Simulation summary

According to PET-OMat-S (machine-learned potential), the sodium thallium barium bromide NaTlBa2Br6 (R3) has a shear modulus (Hill average) of 4.47 GPa, a Young's modulus (Hill average) of 12.18 GPa, an elastic constant C11 of 21.48 GPa, an elastic constant C12 of 13.54 GPa, an elastic constant C13 of 11.90 GPa and an elastic constant C33 of 16.91 GPa.